Calculated properties

According to r²SCAN+rVV10, a Pca2_1 Hf0.5Zr0.5O2 (101) slab in vacuum (8 cation layers) (spontaneous polarization along c, Hf/Zr/Hf/Zr plane sequence, 2 H2O/37 Å² adsorbed on each face, 1 H⁺/37 Å² shifted from the + face to the − face) (remark: not checked against measurements; the bare film is only metastable) has an energy change from the bare film (per cell, taking up H2O, negative if favorable) of -8.527 eV.

According to HSE06 on r²SCAN+rVV10 geometries, a freestanding (100)-oriented antipolar Pbca ZrO2 thin film with a thickness of 6 cation layers (Miller indices referred to a 10.1 × 5.3 × 5.1 Å cell, 2 H2O adsorbed per 27 Å² surface cell on each side) (remark: the same calculation in r2SCAN+rVV10 missed its lab check; the bare film is only metastable) has an energy change from the bare film (per H2O taken up, negative if favorable) of -1.495 eV.

At the one-shot HSE06 on r²SCAN+rVV10 orbitals and geometries level, a Pca2_1 HfO2 (011) slab in vacuum (8 cation layers) (polar c axis, coverage of 3 HF per 37 Å² on each face) (remark: not checked against measurements; includes the effect of the field from its faces' net charge; the bare film is only metastable) shows an energy change from the bare film (per HF taken up, negative if favorable) of -1.869 eV.

According to PBEsol on r²SCAN+rVV10 geometries, an unsupported (0001) nanosheet of 6 cation layers taken from the wurtzite polymorph of ZnO (P6_3mc) (2×2 lateral supercell (A = 36 Å²), Cl⁻ anions added on the positive polar face and H⁺ cations on the negative one, 1 per face) (remark: not checked against measurements; unsure, as the film's gap is nearly or fully closed in r2SCAN+rVV10; includes the effect of the field from its faces' net charge; the bare film is only metastable) has an energy change from the bare film (per pair of charges put on the faces, taking up HCl, negative if favorable) of -4.208 eV.